Calculated properties

Task: estimate the DFT (r2SCAN) result for Cu2Cd3Sn3O8 [C2].
Answer: lattice constant a 7.903 Å, lattice constant b 8.139 Å and lattice constant c 7.300 Å

Task: estimate the DFT (r2SCAN) result for TiCaO3 [R-3].
Answer: lattice constant a 5.296 Å, lattice constant c 15.05 Å, density 3.706 g/cm³, mean distance to the nearest neighbour 1.969 Å and mean distance from Ti to its 6 nearest neighbours 1.992 Å
In the lab, TiCaO3 (orthorhombic, Pnma) shows a density of 4.1 g/cm³.

Task: estimate the PBE+D3(BJ) result for Bi_Se (site 1 of 4) in ordered InSe0.5S0.5 [P3m1] (8.33% Bi).
Answer: lattice constant a 3.952 Å, lattice constant c 33.35 Å, mean distance from the doped site to its 3 nearest neighbours 2.927 Å and change in volume per atom 1.031 %

Task: estimate the DFT (PBEsol) result for Ta4NbC5 [C2/m].
Answer: lattice constant a 10.43 Å, lattice constant b 3.140 Å and lattice constant c 7.699 Å

Task: estimate the DFT (r2SCAN) result for V2CAs [P63/mmc].
Answer: lattice constant a 3.113 Å, lattice constant c 11.25 Å, density 6.642 g/cm³, mean distance to the nearest neighbour 2.187 Å and shortest distance between two atoms 2.072 Å
Measurements on it find a = 3.11, c = 11.3 Å (MAX phase) and a density of 6.63 g/cm³ (theoretical density from lattice parameters).

Q: What does DFT (PBEsol) give for ordered Mg0.5Zn0.5O [P3m1]?
A: The lattice constant a is 3.265 Å, the lattice constant c is 5.123 Å, the density is 4.273 g/cm³, the mean distance to the nearest neighbour is 1.971 Å and the shortest distance between two atoms is 1.963 Å.

Task: estimate the r²SCAN+D3(BJ) result for BiCl [C2/m].
Answer: lattice constant a 12.79 Å, lattice constant b 4.166 Å and lattice constant c 9.996 Å

Q: What does DFT (PBE) give for Si_P in BP [I-4m2] (under +1.6% of biaxial strain in the (001) plane, 1 in 16)?
A: The lattice constant a is 3.266 Å, the lattice constant c is 4.519 Å, the mean distance from the doped site to its 4 nearest neighbours is 2.037 Å and the change in volume per atom is -0.006 %.

Task: estimate the DFT (PBE) result for Si_B in AlGaBAs3 [C2221] (1 in 4).
Answer: lattice constant a 5.607 Å, lattice constant b 16.16 Å, lattice constant c 5.538 Å, mean distance from the doped site to its 4 nearest neighbours 2.388 Å and change in volume per atom 4.563 %

Q: What does DFT (PBEsol) give for OsSi [R3] (under +1% of biaxial strain in the (111) plane)?
A: The lattice constant a is 6.774 Å and the lattice constant c is 8.186 Å.

Task: estimate the DFT (r2SCAN) result for Mn substituting for Cu in TaNbCo3Cu3 [P-6m2] (16.7% Mn).
Answer: lattice constant a 5.191 Å, lattice constant c 4.179 Å, mean distance from the doped site to its 12 nearest neighbours 2.572 Å and change in volume per atom -0.660 %

Q: What does DFT (r2SCAN) give for As_S in PbFCl-type ZrOS (1 in 8)?
A: The lattice constant a is 3.611 Å, the lattice constant c is 6.413 Å, the mean distance from the doped site to its 13 nearest neighbours is 2.955 Å and the change in volume per atom is 1.145 %.

Q: What does DFT (PBEsol) give for Mo2W [Fmmm]?
A: The lattice constant a is 3.141 Å, the lattice constant b is 4.444 Å, the lattice constant c is 13.31 Å, the density is 13.43 g/cm³, the mean distance to the nearest neighbour is 2.715 Å and the shortest distance between two atoms is 2.712 Å.

Task: estimate the DFT (PBE) result for Pb_Sb in PtLi2Sb [F-43m] (1 in 8).
Answer: lattice constant a 6.376 Å, mean distance from the doped site to its 8 nearest neighbours 2.825 Å and change in volume per atom 0.998 %

Task: estimate the PBE+D3(BJ) result for Ti2AsPCl2 [Pm].
Answer: lattice constant a 5.855 Å, lattice constant b 3.429 Å, lattice constant c 5.936 Å, density 3.797 g/cm³, mean distance to the nearest neighbour 2.448 Å and β of the conventional cell 90.08 °

Task: estimate the DFT (PBEsol) result for Zr2CN [R-3m].
Answer: lattice constant a 3.263 Å and lattice constant c 16.01 Å